First-principles data

non-crystalline Ga-Zn oxide of metal composition Ga:Zn = 5:1, O atom (bonded to 3 Ga; 2.46 Å from the defect) at an O vacancy (charge 0; the missing O was bonded to 3 Ga; nearest metals Ga at 1.5 Å, Ga at 1.7 Å, Ga at 2.9 Å, Ga at 3.0 Å and Zn at 3.5 Å)
functional: r²SCAN
remark: such values missed their lab check; a learned potential made the glass
C_Q(¹⁷O): 5.80 MHz
EFG asymmetry parameter η: 0.35

non-crystalline In-Ga oxide of metal composition In:Ga = 1:2, O atom (bonded to 1 In and 2 Ga; 2.88 Å from the defect) at interstitial H (charge -1; as H on metal; nearest metals Ga at 1.7 Å, In at 2.1 Å, Ga at 2.5 Å, Ga at 3.1 Å and Ga at 3.4 Å)
functional: HSE06 on r2SCAN geometries
remark: such values missed their lab check; a learned potential made the glass; usually not the lowest form at this charge
C_Q(¹⁷O): 5.62 MHz